{"formula": "WMoN2", "sg": "P-3m1", "case": "+1% uniaxial strain along [0001], other dimensions held", "xc": "DFT-PBEsol", "avg. NN distance rNN [Å]": 2.176, "minimum distance from W to its nearest neighbors [Å]": 2.173, "distance from W to its farthest first-shell neighbor [Å]": 2.173}
{"formula": "KLaHf₂O₆", "sg": "Amm2", "xc": "DFT-PBEsol", "computed smallest valence-to-conduction band gap at the same k-point [eV]": 3.708}
{"formula": "Cs₂HgSe", "sg": "Fm-3m", "case": "on the lattice of Cs2HgTe", "xc": "DFT-r2SCAN", "bulk modulus K [GPa]": 8}
{"formula": "calcium nitride fluoride", "sg": "P-3m1", "xc": "DFT-PBEsol", "remark": "doubtful", "hole conductivity effective mass (directional harmonic mean) [m_0]": 5.396}
{"formula": "Hf₂Zr₂CN₃", "sg": "P-6m2", "case": "on the lattice of Hf2Mo2CN3", "xc": "DFT-PBEsol", "near-Fermi-level density of states (DOS, window half-width ≈ 0.2 eV) [states/eV per atom]": 0.342}
{"formula": "NaMgVO4", "sg": "Cmcm", "case": "+2% uniaxial strain along [001]", "xc": "DFT-PBEsol", "energy relative to the unstrained structure [meV per atom]": 1.861, "uniaxial stress (tension positive) [GPa]": 2.654}
{"formula": "Ta₃V₃B₈", "sg": "Cm", "xc": "MACE-MPA-0 (machine-learned potential)", "remark": "without LO-TO splitting", "highest phonon wavenumber at q = 0 (without LO–TO splitting) [1/cm]": 798}
{"formula": "PtAs", "sg": "P63/mmc", "xc": "DFT-PBEsol", "average volume per atom [Å^3/atom]": 18}
{"formula": "Ba2SbI", "sg": "P4/mmm", "case": "+1.6% biaxial strain in the (001) plane", "xc": "revPBE+D3(BJ)", "remark": "without LO-TO splitting", "highest phonon wavenumber at q = 0 (without LO–TO splitting) [1/cm]": 119}
{"formula": "zinc-blende ZnSe", "sg": "F-43m", "case": "+3% biaxial strain in the (001) plane, other dimensions held", "xc": "DFT-r2SCAN", "energy relative to the unstrained structure [meV per atom]": 15.45, "mean in-plane normal stress in the tension-positive convention [GPa]": 3.804}
{"formula": "GeBi2Ga2Te7", "sg": "P-3m1", "xc": "DFT (LDA)", "remark": "doubtful: it includes the strain energy of another functional's geometry", "E_form [eV atom⁻¹]": -0.1}
{"formula": "MnZn₄S₅", "sg": "P6₃mc", "xc": "SevenNet-0 (machine-learned potential)", "modulus of rigidity (Hill average) [GPa]": 24.78, "VRH-averaged elastic modulus E [GPa]": 65.98, "energy relative to the P3m1 ordering with 20% unlike pairs [meV per atom]": -0.767, "νH": 0.331, "polycrystalline longitudinal sound velocity [km/s]": 5.057, "shear sound speed (polycrystalline) [km/s]": 2.539}